Simulation summary

compound, space group, case, functional, result
Mn6PtNiN2, P4/mmm, -, LDA, "near-Fermi-level density of states (DOS, window half-width ≈ 0.2 eV) 1.157 states/eV per atom"
FeCo₂Si₆, "P-3m1, trigonal", uniaxial strain ε = -2% along [0001], GGA-PBEsol, "near-Fermi-level density of states (DOS, window half-width ≈ 0.2 eV) 0.512 states/eV per atom; strain energy 3.192 meV atom⁻¹; uniaxial stress (tension positive) -3.857 GPa"
WVSe₄, "P-6m2, hexagonal", -, PBE+D3(BJ), "near-Fermi-level density of states (DOS, window half-width ≈ 0.2 eV) 0.256 states/eV per atom; spin polarization around the Fermi energy -30.27 %; highest spin moment of any atom 0.844 Bohr magnetons"
W₂Nb₂C₃, "I4/mmm, tetragonal", -, LDA, "near-Fermi-level density of states (DOS, window half-width ≈ 0.2 eV) 0.509 states/eV per atom"
Ru₃ZnN, "Pm-3m, cubic", -, r²SCAN, "near-Fermi-level density of states (DOS, window half-width ≈ 0.2 eV) 0.819 states/eV per atom"
PtTe, "R-3m, rhombohedral", biaxially strained by +2% in the (0001) plane, PW91, "near-Fermi-level density of states (DOS, window half-width ≈ 0.2 eV) 0.486 states/eV per atom; ⟨vF⟩ 8.125 10⁵ m/s"
Cu₅NiSn₂, "Amm2, orthorhombic", biaxially strained by -1% in the (010) plane, r²SCAN, "near-Fermi-level density of states (DOS, window half-width ≈ 0.2 eV) 0.381 states/eV per atom; average in-plane stress (σxx + σyy)/2 (tensile > 0) -1.402 GPa"
Ti2V2Si3Hf, Pmmm, -, GGA-PBE, "near-Fermi-level density of states (DOS, window half-width ≈ 0.2 eV) 0.781 states/eV per atom"
ordered Sn₀.₄Si₀.₆, "Imm2, orthorhombic", under +2.25% shear between [100] and [001], PBE+D3(BJ), "near-Fermi-level density of states (DOS, window half-width ≈ 0.2 eV) 0.064 states/eV per atom"
nickel digermanide (NiGe₂), "P-3m1, trigonal", -, GGA-PBE, "near-Fermi-level density of states (DOS, window half-width ≈ 0.2 eV) 0.394 states/eV per atom"
NiCu₃, "R-3m, rhombohedral", "(0001) plane strained biaxially by +1%, remaining dimensions unchanged", LDA, "near-Fermi-level density of states (DOS, window half-width ≈ 0.2 eV) 0.545 states/eV per atom; ⟨vF⟩ 5.230 10⁵ m/s; strain energy 3.378 meV atom⁻¹; average in-plane stress (σxx + σyy)/2 (tensile > 0) 4.677 GPa"
PbCdH₄, "P4/mmm, tetragonal", P = 2 GPa, GGA-PBE, "near-Fermi-level density of states (DOS, window half-width ≈ 0.2 eV) 0.104 states/eV per atom"
Nb₂WCrN₄, "Amm2, orthorhombic", biaxially strained by -1% in the (001) plane, GGA-PBEsol, "near-Fermi-level density of states (DOS, window half-width ≈ 0.2 eV) 0.381 states/eV per atom; spin polarization around the Fermi energy 45.33 %; highest spin moment of any atom 1.304 Bohr magnetons; strain energy 4.997 meV atom⁻¹; average in-plane stress (σxx + σyy)/2 (tensile > 0) -7.782 GPa"
NbMoS2Se2, P3m1, -1.6% biaxial strain in the (0001) plane, GFN1-xTB (tight binding), "near-Fermi-level density of states (DOS, window half-width ≈ 0.2 eV) 0.750 states/eV per atom; strain energy 4.081 meV atom⁻¹; average in-plane stress (σxx + σyy)/2 (tensile > 0) -2.459 GPa"
Sr₂TiRuO₆, "P4/mmm, tetragonal", -, revTPSS, "near-Fermi-level density of states (DOS, window half-width ≈ 0.2 eV) 0.320 states/eV per atom"
Ba2LaIrO6, R-3, +1.2% biaxial strain in the (0001) plane, GGA-PBE, "near-Fermi-level density of states (DOS, window half-width ≈ 0.2 eV) 0.363 states/eV per atom; spin polarization around the Fermi energy -96.72 %; highest spin moment of any atom 0.870 Bohr magnetons; strain energy 2.204 meV atom⁻¹; average in-plane stress (σxx + σyy)/2 (tensile > 0) 1.934 GPa"